* AgO8Pa3 [P-3m1, No. 164]: r²SCAN+rVV10 magnetic moment 0.00 μB per atom
* GaLiS2 [P-4m2, No. 115]: r²SCAN+rVV10 magnetic moment 0.00 μB per atom
* Ba3Ga3NbO14Ti2 [P321, No. 150]: DFT (PBEsol) magnetic moment 0.00 μB per atom
* Si3C3H [R-3m, No. 166]: r²SCAN+rVV10 magnetic moment 0.00 μB per atom
* MgO3Zn2 [P63mc, No. 186]: r2SCAN meta-GGA magnetic moment 0.00 μB per atom
* Ca2Se5Y2 [R-3m, No. 166]: r²SCAN+rVV10 magnetic moment 0.00 μB per atom
* Bi2O3 [P21/m, No. 11]: r²SCAN+D4 magnetic moment 0.00 μB per atom
* Al2AsGa3O10 [Pmn21, No. 31]: r²SCAN+rVV10 magnetic moment 0.00 μB per atom
* O36Pb12TcTi11 [P4mm, No. 99]: r2SCAN meta-GGA magnetic moment 0.00 μB per atom
* Mg8MoSb16Sn7 [P-4, No. 81]: r²SCAN+rVV10 (remark: the magnetic order is undecided) magnetic moment 0.06 μB per atom
* B3O6Y [Pbcn, No. 60]: r²SCAN+rVV10 magnetic moment 0.00 μB per atom
* C3PtTa4 [P63/mmc, No. 194]: r2SCAN meta-GGA magnetic moment 0.00 μB per atom
* Ga3Si4S3 [P3m1]: r²SCAN+rVV10 magnetic moment 0.00 μB per atom
* AuB2Cr2 [I-4m2, No. 119]: r2SCAN meta-GGA magnetic moment 0.00 μB per atom
* IrN8Ni3Se8Zr8 [R-3m, No. 166]: r2SCAN meta-GGA (remark: the magnetic order is undecided) magnetic moment 0.19 μB per atom
* La4C5 [Pbam]: r2SCAN meta-GGA magnetic moment 0.00 μB per atom
* MgN5YZr3 [C2/m, No. 12]: DFT (PBEsol) magnetic moment 0.00 μB per atom
* In2VO5 [Pna21]: r²SCAN+U (remark: the magnetic order is undecided) magnetic moment 0.12 μB per atom
* Al3GeSe2 [P3m1]: r2SCAN meta-GGA magnetic moment 0.00 μB per atom
* InN3Zr2 [P-3m1, No. 164]: r2SCAN meta-GGA magnetic moment 0.00 μB per atom
* GaRh3Se6 [I41/amd, No. 141]: r2SCAN meta-GGA magnetic moment 0.00 μB per atom
* ordered In0.25Al0.75As [Pmn21, No. 31]: r2SCAN meta-GGA magnetic moment 0.00 μB per atom
* Co4Ni5Pt9 [Cmmm, No. 65]: r2SCAN meta-GGA magnetic moment 0.88 μB per atom
* Hg2O5Re [P21/c, No. 14]: r2SCAN meta-GGA magnetic moment 0.00 μB per atom
* garnet-type Ca3In2O12Si3: r2SCAN meta-GGA magnetic moment 0.00 μB per atom
* CsK2Sb [P-3m1, No. 164]: HSE06+D3 magnetic moment 0.00 μB per atom
* MoNi [P21/m, No. 11]: r2SCAN meta-GGA magnetic moment 0.00 μB per atom
* Bi23O37Ru [P1, No. 1]: r2SCAN meta-GGA magnetic moment 0.00 μB per atom
* ordered TiGa0.5Al0.5 [P4/mmm, No. 123]: r2SCAN meta-GGA magnetic moment 0.00 μB per atom
* As7Cu3LiO32SSr8 [P1, No. 1]: r²SCAN+U (remark: the magnetic order is undecided) magnetic moment 0.02 μB per atom
* Al4CuLi3O24Si8 [P2, No. 3]: r2SCAN meta-GGA magnetic moment 0.00 μB per atom
* Al2HgLi2S5 [C2221, No. 20]: r2SCAN meta-GGA magnetic moment 0.00 μB per atom